We ran r²SCAN+rVV10 on 1T-HfS2 (space group P-3m1) and found that its elastic constant (C11) is 153 GPa, its elastic constant (C12) is 28.6 GPa, its elastic constant (C13) is 8.2 GPa, its elastic constant (C33) is 36.7 GPa, its elastic constant (C44) is 10.3 GPa and its elastic constant (C14) is -3.0 GPa.

We ran DFT (r2SCAN) on BiCaSr₂O₆ (space group #12) and found that its calculated whole band gap of the insulating spin is 3.09 eV.

We ran DFT (r2SCAN) on V₂HoK₂RbO₈ (space group #164) and found that its distance to the next valence band is 0.00 eV.

When Sc2NbC2 (space group R-3m) is calculated with DFT (r2SCAN), the absorption of a small sphere in water (400 to 700 nm) is 19 μm²/μm³ and the absorption of a small sphere in water (700 to 1350 nm) is 5.4 μm²/μm³.

We ran r²SCAN+rVV10 on Pd₂AgTe₆ (space group #12) and found that its width of hyperbolic range is 0.00 eV and its mean interband ε2 from 800 to 2500 nm is 39.

We ran DFT (r2SCAN) on GaIrNb (space group #189) and found that its electrons per atom (filled shells, Nb 4d) is 4.2, its band centre from the Fermi level (filled shells, Nb 4d) is -2.99 eV, its electrons per atom (filled shells, Ir 5d) is 7.9, its band centre from the Fermi level (filled shells, Ir 5d) is -3.69 eV, its electrons per atom (filled shells, Ga 4s) is 1.1 and its band centre from the Fermi level (filled shells, Ga 4s) is -7.81 eV.

When BiAgP₂O₇ (space group #14) is calculated with DFT (r2SCAN), the volume is 13.4 Å³ per atom.

When Al₂Pd₄Sr₃ (space group #12) is calculated with DFT (r2SCAN), the formation energy is -0.73 eV per atom.

We ran r²SCAN+rVV10 on SrCoGa (space group P4/nmm) and found that its states at the Fermi level per eV per atom of its element (Sr 4d) is 0.69, its states at the Fermi level per eV per atom of its element (Co 3d) is 0.63, its states at the Fermi level per eV per atom of its element (Ga 4s) is 0.029 and its states at the Fermi level per eV per atom of its element (Ga 4p) is 0.60.

We ran DFT (r2SCAN) on AlMgSr (space group #74) and found that its permittivity at 633 nm (ε1) is -8.9 and its permittivity at 633 nm (ε2) is 15.

When Sr8In2Ga (space group C2/m) is calculated with DFT (r2SCAN), the magnetisation is 0.026 T and the spin polarisation at Fermi level is 94 %.

We ran DFT (r2SCAN) on PtBi₂SrO₆ (space group #146) and found that its electrons per atom (filled shells, O 2p) is 5.0 and its band centre from the valence band top (filled shells, O 2p) is -3.30 eV.

When AmICl (space group #62) is calculated with r²SCAN+rVV10, the hole mass (along b) is 22 m_e.

When SnZn₄La₂Ge₃ (space group #115) is calculated with DFT (r2SCAN), the volume is 20.8 Å³ per atom.

When Ga₄Rh₂CoSc (space group #166) is calculated with DFT (r2SCAN), the shear modulus is 49.0 GPa, the Young's modulus is 130 GPa, the Poisson ratio is 0.33, the density is 8.20 g/cm³, the hydrostatic bulk modulus is 116 GPa and the universal anisotropy index is 2.6.

When LuAu3 (space group Pmmn) is calculated with DFT (r2SCAN), the electrons per atom (filled shells, Lu 5d) is 2.4, the band centre from the Fermi level (filled shells, Lu 5d) is -3.42 eV, the electrons per atom (filled shells, Lu 4f) is 14, the band centre from the Fermi level (filled shells, Lu 4f) is -5.15 eV, the electrons per atom (filled shells, Au 5d) is 9.6 and the band centre from the Fermi level (filled shells, Au 5d) is -4.75 eV.